formula	case	method	remark	result
gas-phase reaction CH3NHCCH → CHCNH + CH3	-	PBE0-D3(BJ)	-	Δ_rH(298 K) 268.5 kJ mol⁻¹; Δ_rS(298 K, 1 bar) 153 J/(mol K)
gas-phase protolysis Rh(acac)3 + CH3OH → Rh(CH3O)(acac)2 + Hacac	Hacac: acetylacetone (enol), acac: acetylacetonate	r2SCAN-D4//ωB97X-D3(BJ)	the same calculation in ωB97M-V missed its lab check on transition metals' reaction enthalpies	Δ_rH(298 K) 149.3 kJ mol⁻¹
homogeneous gas reaction WOF4 + NH3 → W(NH2)(OH)F4 (addition route)	-	CCSD(T)//ωB97X-D3(BJ)	not checked against measurements	Δ_rH(298 K) 20.5 kJ mol⁻¹
gas-phase reaction SeHMe → Se + CH4	-	ωB97M(2)//PBE0-D3(BJ)	not checked against measurements	ΔH_rxn at 298 K 142.8 kJ mol⁻¹
the gas-phase silylation GeCl4 + Si2H6 → GeCl3SiH3 + SiH3Cl	-	r2SCAN-D4//ωB97X-D3(BJ)	not checked against measurements	Δ_rH(298 K) -51.7 kJ mol⁻¹
the gas-phase reaction Hf(OMe)3(OEt) → HfH(OMe)3 + MeCHO	-	CCSD(T)//PBE0-D3(BJ)	not checked against measurements	ΔH_rxn at 298 K 231.2 kJ mol⁻¹
the gas-phase reaction ZrMe4 + H2O → ZrMe3(OH) + CH4	-	r2SCAN-D4//PBE0-D3(BJ)	not checked against measurements	ΔH_rxn at 298 K -186.0 kJ mol⁻¹
gas-phase reaction Y(iPr-fmd)3 + HF → YF(iPr-fmd)2 + HiPr-fmd	iPr-fmd: N,N'-diisopropylformamidinato	PBE0-D3(BJ)	not checked against measurements	ΔH_rxn at 298 K -22.4 kJ mol⁻¹; entropy change of the reaction at 298 K and 1 bar 90 J/(mol K)
gas-phase reaction Co(MeCp)(cod) + NH3 → Co(NH2)(cod) + MeCpH	cod: 1,5-cyclooctadiene	r2SCAN-D4//PBE0-D3(BJ)	not checked against measurements; a ground state's spin is unsure	ΔH_rxn at 298 K 199.2 kJ mol⁻¹
formation of SiHCl2 and HCl from SiHCl3 and a free H atom via gas-phase abstraction	-	PBE0-D3(BJ)//ωB97X-D3(BJ)	-	Δ_rH(298 K) 29.2 kJ mol⁻¹
the gas-phase reaction Al(C2H5)2(hfac) → Al(C2H5)(hfac) + C2H5	hfac: hexafluoroacetylacetonate	ωB97M-V//PBE0-D3(BJ)	not checked against measurements	Δ_rH(298 K) 236.6 kJ mol⁻¹
gas-phase reaction AlH2I → AlH + HI	-	rev-vdW-DF2//PBE0-D3(BJ)	the same calculation in ωB97M-V missed its lab check	Δ_rH(298 K) 248.4 kJ mol⁻¹
gas-phase reaction HfI4 + Si(OH)(OSiH3)3 → Hf(OH)I3 + SiI(OSiH3)3	second reactant: a molecular model of a lone silanol; surface modeled: silica	PW6B95-D3(BJ)//ωB97X-D3(BJ)	not checked against measurements	Δ_rH(298 K) 31.9 kJ mol⁻¹
gas-phase reaction GeMe3(NEt2) → GeHMe3 + EtN=CHMe	-	PBE0-D3(BJ)	not checked against measurements	ΔH_rxn at 298 K 85.8 kJ mol⁻¹; entropy change of the reaction at 298 K and 1 bar 175 J/(mol K)
gas-phase reaction Ir(hfac)(C2H4)2 + NH3 → Ir(NH2)(C2H4)2 + Hhfac	hfac: hexafluoroacetylacetonato	r2SCAN-D4//PBE0-D3(BJ)	not checked against measurements	ΔH_rxn at 298 K 178.0 kJ mol⁻¹
gas-phase reaction SiI3OH → SiI2O + HI	-	rev-vdW-DF2//PBE0-D3(BJ)	not checked against measurements	Δ_rH(298 K) 212.5 kJ mol⁻¹
gas-phase oxidative addition Rh(C2H4)Cp + SiH4 → RhH(C2H4)(SiH3)Cp	-	r2SCAN-D4//ωB97X-D3(BJ)	the same calculation in ωB97M-V missed its lab check on transition metals' reaction enthalpies	Δ_rH(298 K) -184.7 kJ mol⁻¹
the gas-phase reaction Al(N(CH3)2)Cl2 → AlHCl2 + CH3NCH2	-	r2SCAN+rVV10//PBE0-D3(BJ)	not checked against measurements	Δ_rH(298 K) 191.5 kJ mol⁻¹
protolytic elimination of CH3CHCH2 from Co(CH2CHCH2)(CO)3 + N2H4 to form Co(NH2NH)(CO)3 in the gas phase	-	PW6B95-D3(BJ)//ωB97X-D3(BJ)	the same calculation in ωB97M-V missed its lab check on transition metals' reaction enthalpies	Δ_rH(298 K) 27.6 kJ mol⁻¹
gas-phase reaction Hf(CH3)2Cp2 + cyclo[OSiH2OSiH2OSiH2] → Hf(OSiH2OSiH2OSiH2(cyclo[CHCHCHCHCH]))(CH3)2Cp	second reactant: a molecular model of a siloxane ring of three Si; surface modeled: silica	PBE0-D3(BJ)//ωB97X-D3(BJ)	not checked against measurements	Δ_rH(298 K) 38.5 kJ mol⁻¹
the gas-phase reaction ZnCl(NHEt) → ZnHCl + HN=CHMe	-	ωB97M(2)//PBE0-D3(BJ)	not checked against measurements	ΔH_rxn at 298 K 93.1 kJ mol⁻¹
gas-phase reaction In(OMe)3 → InH(OMe)2 + HCHO	-	CCSD(T)//PBE0-D3(BJ)	not checked against measurements	ΔH_rxn at 298 K 86.3 kJ mol⁻¹
gas-phase reaction CrO2Cl2 + H2O → CrO2Cl(OH) + HCl	-	PBE0-D3(BJ)	not checked against measurements	ΔH_rxn at 298 K 19.5 kJ mol⁻¹; entropy change of the reaction at 298 K and 1 bar 3 J/(mol K)
the gas-phase silylation InCp + SiH4 → In(SiH3) + CpH	-	CCSD(T)//ωB97X-D3(BJ)	not checked against measurements	Δ_rH(298 K) 163.8 kJ mol⁻¹